Calculated properties

With GGA-PBEsol, we obtain for tetragonal Al4GaN4As (I-4m2) (+3% [001] uniaxial strain) an extinction coefficient k at 589 nm of 0.219, a n(193 nm) of 1.993 and an extinction coefficient k at 193 nm of 2.054. Calculations on In4AlP4Sb (Imm2) (at 4 GPa) with HSEsol (remark: doubtful) yield an extinction coefficient k at 589 nm of 0.197 and a n(193 nm) of 1.472.